DFT (PBEsol) predicts that V_{Ga}^0 (site 1 of 3) in trigonal InGa3Al2N6 (P3m1) (simulation box of 36 atoms) has a mean outward NN displacement Δr around the defect of 0.201 Å and a maximum host-atom displacement Δr_max of 0.295 Å.
DFT (PBEsol) predicts that monoclinic Hg3ZnSe2S2 (Pm) has a mean nearest-neighbour (NN) distance of sulfur for a coordination number of 4 of 2.523 Å.
MACE-MPA-0+D3(BJ) (machine-learned potential) gives hexagonal CsRbNi2Cl6 (P-6m2) a volume of 26 A^3/atom.
DFT (PBEsol) predicts that a (001)-cut slab of iron (t ≈ 9 Å, outermost Fe atoms replaced with Cu) has a computed Eg of 0.0 eV.